Simulation summary

| Crystal | Space group | Case | Theory | Remark | Result |
|---|---|---|---|---|---|
| hexagonal Gd2O3 | P-3m1 | +1% biaxial strain in the (0001) plane, other dimensions held | LDA (VWN) | doubtful: it includes the strain energy of another functional's geometry | energy relative to the unstrained cell 11.92 meV/atom |
| cubic InN | F$\bar{4}$3m | +1% (111) biaxial strain | r2SCAN | - | energy relative to the unstrained cell 2.506 meV/atom; mean in-plane stress, positive in tension 2.726 GPa |
| tetragonal GeO$_2$ | - | +0.5% (001) biaxial strain | rigid-ion Morse (force field) | - | energy relative to the unstrained cell 0.721 meV/atom; mean in-plane stress, positive in tension 2.429 GPa |
| 8H-SiC | - | +0.8% (10$\bar{1}$0) biaxial strain | EDIP (force field) | - | energy relative to the unstrained cell 2.010 meV/atom; mean in-plane stress, positive in tension 3.840 GPa |
| Cu2ZnSnS4 | I-4 | +2% biaxial strain in the (001) plane | PBE | - | energy relative to the unstrained cell 3.673 meV/atom; mean in-plane stress, positive in tension 1.495 GPa |
| Pb2SSe | R-3m | +4.5% biaxial strain in the (0001) plane | PET-MAD-S 1.6 (machine-learned potential) | - | energy relative to the unstrained cell 22.77 meV/atom; mean in-plane stress, positive in tension 2.877 GPa |
| tetragonal Zn$_4$ZrSb$_2$As$_2$ | P4/mmm | -1.5% (001) biaxial strain | PBEsol | doubtful | energy relative to the unstrained cell 4.188 meV/atom |
| orthorhombic Ge$_5$Si$_9$ | Imm2 | +3.38% shear, axes [100] and [001] | Tersoff (force field) | - | energy relative to the unstrained cell 5.106 meV/atom; shear stress 2.307 GPa |
| β-GaSe | P6$_3$/mmc | +0.8% (0001) biaxial strain | PBE+D3(BJ) | - | energy relative to the unstrained cell 0.803 meV/atom |
| Y2Sc2InGa2N7 | Imm2 | +1% biaxial strain in the (010) plane | MACE-MPA-0 (machine-learned potential) | - | energy relative to the unstrained cell 2.449 meV/atom; mean in-plane stress, positive in tension 3.148 GPa |
| rhombohedral ScAgS$_2$ | R3m | +3% shear, axes [0001] and [11$\bar{2}$0] | PET-OMAD-S (machine-learned potential) | - | energy relative to the unstrained cell 0.910 meV/atom; shear stress 0.443 GPa |
| rhombohedral Hf$_2$Zr$_2$C$_3$N | R$\bar{3}$m | -0.8% (10$\bar{1}$0) biaxial strain | PET-OMat-S (machine-learned potential) | - | energy relative to the unstrained cell 2.534 meV/atom; mean in-plane stress, positive in tension -4.082 GPa |
| MnFe3 | Pmm2 | +1.6% biaxial strain in the (010) plane | PET-OMat-S (machine-learned potential) | - | energy relative to the unstrained cell 7.170 meV/atom; mean in-plane stress, positive in tension 5.962 GPa |
| trigonal Al$_4$TeSe$_2$S | P3m1 | +0.75% (0001) biaxial strain | PBE+D2 | - | energy relative to the unstrained cell 0.996 meV/atom; mean in-plane stress, positive in tension 0.837 GPa |
| monoclinic W$_2$TiRuO$_8$ | Pm | +1.5% (001) biaxial strain, out-of-plane dimension fixed | PET-OMAD-S (machine-learned potential) | - | energy relative to the unstrained cell 7.169 meV/atom; mean in-plane stress, positive in tension 6.801 GPa |
| tetragonal RuNiAl$_2$ | P4/mmm | uniaxial [001] strain of -0.8% | PET-OMat-S (machine-learned potential) | - | energy relative to the unstrained cell 0.559 meV/atom; uniaxial stress, positive in tension -1.833 GPa |